First-principles data

PBEsol Born charges run on otherwise H-covered Si(110), cell's unreacted Si-H bonds (8, held in place) around the step SiH2Cl* → SiH* + HCl(g) (at two bonded surface atoms (Ge-SiH2Cl and Ge-H)), 1.3 nm² cell (remark: not checked against measurements; the product may have lower forms; rough, from few k-points) finished: summed IR stretch intensity (after the step, E ⊥ surface) = 39 km/mol
PBEsol Born charges run on AlN(10-10) fully covered with Al–NH2 and N–H groups (one adsorbate per top-layer Al or N), cell's unreacted N-H bonds (4, held in place) around the step N-H* + HfCl4 → N-HfCl3* + HCl, in-plane cell area of 0.9 nm² (remark: not checked against measurements; rough, from few k-points) finished: total IR absorption intensity of these bonds' stretches in the step's initial state (E-field along the surface normal) = 91 km/mol
PBEsol Born charges run on Ge(100)-(2×1), with one H on each dimer atom, cell's unreacted Ge-H bonds (4, held in place) around the step Ge-H* + Hf(NMe2)4 → Ge-Hf(NMe2)3* + HNMe2, 1.3 nm² cell (remark: not checked against measurements; the product may have lower forms; rough, from few k-points) finished: summed IR stretch intensity (after the step, E ⊥ surface) = 67 km/mol